Calculated properties

transition-state theory on HSE06-D3(BJ)//r2SCAN+rVV10 gives the reaction [C5H7O2]* + HfCp2Me2 → Me* + [C5H7O2]Hf(C5H5)2Me (HfCp2Me2 = bis(cyclopentadienyl)dimethylhafnium) at a full inhibitor layer of acetylacetone (enol) (bound by Hacac + NH2* → C5H7O2* + NH3; 3.4 per nm²) on non-crystalline Si3N4 with 4.3 surface NH2 and 4.3 surface NH per square nanometer (in-plane cell area 1.16 nm², pressure of the gas 10 Pa) (remark: not checked against measurements; from a constrained structure, not a true saddle; its edge-sharing tetrahedra may be unusually reactive; one patch of a glass that a learned potential made; the final products' energy is unknown; the slab has a lower form; with estimated vibrations) a log10 of the site-normalised net rate (s⁻¹) at 150 °C, parallel reactions not considered of -57.6, a log10 of the site-normalised net rate (s⁻¹) at 250 °C, parallel reactions not considered of -47.1 and a log10 of the site-normalised net rate (s⁻¹) at 350 °C, parallel reactions not considered of -40.1. r2SCAN+rVV10//rev-vdW-DF2 gives Mo(110) with adsorbed CH2CO (remark: the same calculation in rev-vdW-DF2 missed its lab check) an energy of adsorption (negative = exothermic) of -3.07 eV and a ΔEf (vs. CH4(g), H2O(g), H2(g)) of 1.22 eV. DD-r2SCAN predicts that Ca on Ga's site in wurtzite GaN (P63mc) (net spin 1 μB at charge 0 and 0 μB at charge -1) (remark: such values missed their lab check) has an effective phonon frequency ħΩ for charge state 0 in the 0/-1 configuration coordinate diagram of 32 meV, a reorganisation energy λ for q = -1, starting at the q = 0 equilibrium geometry of 0.67 eV, a Huang–Rhys factor on the q = -1 potential energy surface, starting from the q = 0 structure of 17, an effective phonon frequency ħΩ for charge state -1 in the 0/-1 configuration coordinate diagram of 35 meV and a PL FWHM (0 K, electron capture, initial charge 0) of 0.42 eV. r2SCAN gives N on O's site in amorphous InGaZnO4 (cooled at 270 K/ps) (at an O site originally bonded to Ga at 1.84 Å, Zn at 1.98 Å, Zn at 2.15 Å, In at 2.20 Å, Fermi level at the conduction band minimum, against ½N2 and ½O2) (remark: a learned potential made the glass; not checked against measurements, and a related check on crystals missed; a single hole may be bound too weakly; one site in one model) a formation energy at charge 0 of 4.57 eV. HSE06 on r2SCAN geometries gives a Zn atom (bonded to 4 O at 1.92 to 2.02 Å) in amorphous indium-zinc oxide (1:5 In:Zn) (no defects, quench #2) (remark: such values missed their lab check; a learned potential made the glass) a QCC C_Q for Zn-67 of 14.5 MHz. transition-state theory on CCSD(T)//PBE0-D3(BJ) gives the gas-phase reaction Al(OtBu)3 → Al(OH)(OtBu)2 + Me2C=CH2 (remark: not checked against measurements) a common logarithm of the unimolecular rate coefficient in the high-pressure limit (s⁻¹), 200 °C of -14.5, a common logarithm of the unimolecular rate coefficient in the high-pressure limit (s⁻¹), 300 °C of -9.4 and a common logarithm of the unimolecular rate coefficient in the high-pressure limit (s⁻¹), 400 °C of -5.9. transition-state theory on r2SCAN+rVV10 predicts that the reaction [C5H7O2]* + AlMe2(OiPr) → Me* + [C5H7O2]AlMe(OiPr)* (AlMe2(OiPr) = isopropoxodimethylaluminium) at a full inhibitor layer of acetylacetone (enol) (bound by Hacac → C5H7O2* + ½ H2; 2.7 per nm²) on W(110) (clean surface) (in-plane cell area 1.48 nm², pressure of the gas 10 Pa) (remark: not checked against measurements; from a constrained structure, not a true saddle; the product can fall back, so it assumes a further step that takes 1 s; with estimated vibrations) has a log10 of the site-normalised net rate (s⁻¹) at 150 °C, parallel reactions not considered of -7.2, a log10 of the site-normalised net rate (s⁻¹) at 250 °C, parallel reactions not considered of -8.8 and a log10 of the site-normalised net rate (s⁻¹) at 350 °C, parallel reactions not considered of -9.9. BEEF-vdW on rescaled rev-vdW-DF2 geometries gives Hf in place of one Ru atom 1.3 Å below the Al-terminated RuAl(100) surface (remark: the same calculation in rev-vdW-DF2 missed its lab check on pure metals) a substitutional energy of Hf at the Ru site (μ_Hf and μ_Ru from the pure solids) of 1.24 eV and a segregation energy E_seg with respect to the same type of site at a depth of 4.3 Å (negative if this site is favoured) of 1.06 eV.